Simulation summary

We ran detailed balance with unit sticking on r²SCAN+rVV10//rev-vdW-DF2 on AlF3* on Al/Ir-terminated IrAl(110) (remark: the same calculation in rev-vdW-DF2 missed its lab check on binding energies) and found that its log10 k_des(200 °C) in s⁻¹ is -8.6, its log10 k_des(300 °C) in s⁻¹ is -4.2 and its log10 k_des(400 °C) in s⁻¹ is -1.1.

When the adsorption system SiH3OC(CH3)(CHC(CH3)(O)) on molybdenum (321) is calculated with detailed balance with unit sticking on RPBE//rev-vdW-DF2 (remark: the same calculation in rev-vdW-DF2 missed its lab check on binding energies; a lower, chelated state may have been missed; some starts fell apart, so it may be short-lived), the log10 k_des(200 °C) in s⁻¹ is -7.3, the log10 k_des(300 °C) in s⁻¹ is -2.5 and the log10 k_des(400 °C) in s⁻¹ is 0.8.

We ran detailed balance with unit sticking on optB88-vdW//rev-vdW-DF2 on NO on Si-terminated h-MoSi2(10-11) (remark: the same calculation in rev-vdW-DF2 missed its lab check on binding energies; some starts fell apart, so it may be short-lived) and found that its log10 k_des(200 °C) in s⁻¹ is -9.2, its log10 k_des(300 °C) in s⁻¹ is -4.6 and its log10 k_des(400 °C) in s⁻¹ is -1.4.

When CH3NH2 adsorbed on Al-terminated Al3Ta(110) is calculated with detailed balance with unit sticking on RPBE//rev-vdW-DF2 (remark: the same calculation in rev-vdW-DF2 missed its lab check on binding energies), the log10 k_des(200 °C) in s⁻¹ is 10.9, the log10 k_des(300 °C) in s⁻¹ is 11.8 and the log10 k_des(400 °C) in s⁻¹ is 12.4.

We ran detailed balance with unit sticking on r²SCAN+rVV10//rev-vdW-DF2 on adsorbed WF3 on Si-terminated tetragonal WSi2(112) (remark: the same calculation in rev-vdW-DF2 missed its lab check on binding energies; some starts fell apart, so it may be short-lived) and found that its log10 k_des(200 °C) in s⁻¹ is -24.2, its log10 k_des(300 °C) in s⁻¹ is -16.8 and its log10 k_des(400 °C) in s⁻¹ is -11.6.

When WF6/W(110) is calculated with detailed balance with unit sticking on optB88-vdW//rev-vdW-DF2 (remark: the same calculation in rev-vdW-DF2 missed its lab check on binding energies; an adsorbed state has a lower form, perhaps behind a barrier; some starts fell apart, so it may be short-lived), the log10 k_des(200 °C) in s⁻¹ is 1.8, the log10 k_des(300 °C) in s⁻¹ is 4.1 and the log10 k_des(400 °C) in s⁻¹ is 5.7.

We ran detailed balance with unit sticking on optB88-vdW//rev-vdW-DF2 on Al(MeCp) adsorbed on Al/Sc-terminated Al3Sc(111) (remark: the same calculation in rev-vdW-DF2 missed its lab check on binding energies) and found that its log10 k_des(200 °C) in s⁻¹ is -1.7, its log10 k_des(300 °C) in s⁻¹ is 1.4 and its log10 k_des(400 °C) in s⁻¹ is 3.6.

We ran detailed balance with unit sticking on rev-vdW-DF2 on surface-bound SiH3F on silicon-terminated Mo3Si(110) (remark: this method missed its lab check on binding energies) and found that its log10 k_des(200 °C) in s⁻¹ is 0.8, its log10 k_des(300 °C) in s⁻¹ is 3.6 and its log10 k_des(400 °C) in s⁻¹ is 5.5.